1. TaMnO3F (space group No. 2): r²SCAN+U and HSE06 static dielectric constant 17.5
2. FrCmCl4 (space group No. 2), temperature: 300 K: r²SCAN+rVV10 median free path (heat carriers) 15 nm, median speed (heat carriers) 1.3 km/s, median lifetime (heat carriers) 10 ps
3. MoSc3O6 (space group No. 148): r²SCAN+U vibrational free energy (50 K) 69 meV/atom, vibrational free energy (100 K) 68 meV/atom, vibrational free energy (200 K) 61 meV/atom, vibrational free energy (298 K) 48 meV/atom, vibrational free energy (600 K) -29 meV/atom, vibrational free energy (1000 K) -187 meV/atom
4. Bi4Au3Pr3 (space group No. 220), temperature: 600 K: r²SCAN+rVV10 frequency below which heat is carried in 100 nm grains (50%) 28 cm-1, frequency below which heat is carried in 100 nm grains (90%) 61 cm-1